Calculated properties

When Fe2Pt3Co (P4/mmm) is calculated with hybrid DFT (HSE06), the net moment is 1.6 μB/atom. We ran DFT (r2SCAN) on BaEuZn4Si3Ge (Cm) (2 + 2 superlattice) and found that its net moment is 0.7 μB/atom. We ran BLYP on ScWFe (Imma) and found that its net moment is 0.2 μB/atom. We ran DFT (PBEsol) on Cr2Co2SiGe (P-3m1) (4 + 4 superlattice) and found that its net moment is 0.7 μB/atom. When CrCoCuIn (P4/nmm, tetragonal) (1:1 superlattice) is calculated with BEEF-vdW, the net moment is 1.0 μB/atom. We ran SCAN on NbFeNi2 (P4/mmm, tetragonal) and found that its net moment is 0.2 μB/atom. When rutile-type copper(II) fluoride (P42/mnm, tetragonal) is calculated with DFT (LDA) (remark: doubtful: the run may have ended in a false, metastable or unconverged electronic or spin state), the net moment is 0.0 μB/atom. We ran HISS on Ti2AgAu (Pmm2, orthorhombic) (1:1 superlattice) and found that its net moment is 0.8 μB/atom. We ran DFT (r2SCAN) on Fe3Co2Ir2Cu (P4/mmm) (2 + 2 superlattice) and found that its net moment is 1.7 μB/atom. We ran r2SCAN+SOC on FeCoC (P2/m) (1 + 1 superlattice) and found that its net moment is 0.6 μB/atom. We ran DFT (PBEsol) on MnRuAs4 (P2/m, monoclinic) and found that its net moment is 0.2 μB/atom. When CdI2-type vanadium ditelluride is calculated with DFT (LDA), the net moment is 0.2 μB/atom. When Cr4AlGa (P4/mmm) (1 + 1 superlattice) is calculated with AM05, the net moment is 0.0 μB/atom. When SrFeO2 (Cmcm, orthorhombic) is calculated with AM05+U, the net moment is 1.0 μB/atom. When IrCo4 (I4/m, tetragonal) is calculated with DFT (PBEsol) (remark: doubtful), the net moment is 1.0 μB/atom. When IrNi4 (I4/m, tetragonal) is calculated with PBEsol+SOC, the net moment is 0.2 μB/atom. We ran WC on CaUSi4 (I-4m2) (1 + 1 superlattice) and found that its net moment is 0.3 μB/atom. We ran SOGGA11 on HoOH (F-43m, cubic) (remark: doubtful: the cell isn't fully relaxed) and found that its net moment is 1.3 μB/atom. When CoCuF4 (P-421m, tetragonal) (2:2 superlattice) is calculated with DFT (r2SCAN), the net moment is 0.7 μB/atom. We ran DFT (PBEsol) on MnRuAs2P2 (P2, monoclinic) (2:2 superlattice) and found that its net moment is 0.2 μB/atom. When Fe3CuBi2Sb2Te4 (P1, triclinic) (2:2 superlattice) is calculated with DFT (r2SCAN) (remark: not the ground state), the net moment is 0.7 μB/atom. When Co4CuAg (P4/mmm) (1 + 1 superlattice) is calculated with OFR2, the net moment is 1.1 μB/atom. Measurements on NpAl2 (Fd-3m) find a saturation moment per atom of 0.533 μB (0 K). When NpAl2 (P6/mmm, hexagonal) is calculated with HSE12s, the net moment is 1.5 μB/atom. When MnCr (Pm-3m, cubic) (1:1 superlattice) is calculated with DFT (r2SCAN) (remark: doubtful), the net moment is 0.3 μB/atom.